First-principles data

Task: estimate the r2SCAN meta-GGA result for the Co-Cu-Al compound CoCuAl (#107) (remark: doubtful: it includes the strain energy of another functional's geometry).
Answer: E_form -0.16 eV per atom

Q: What does GGA-PBE give for AuBiSe4 (P2/m) (remark: doubtful: it includes the strain energy of another functional's geometry)?
A: The E_form is -0.13 eV per atom.